When the reaction Ni(CO)* → Ni* + CO* on Si-terminated NiSi2(111) precovered with 10.4 Si per nm² (1.15 nm² cell) is calculated with rev-vdW-DF2 (remark: the surface itself rearranges), the stretched Ni-C bond length in the TS geometry (bond breaking) is 2.59 angstrom, the magnitude of the imaginary frequency at the transition state in the rigid-slab approximation is 59 1/cm, the net Bader charge of the adsorbate at the transition state is -0.83 e and the ZPE difference between transition state and initial state is -0.04 eV.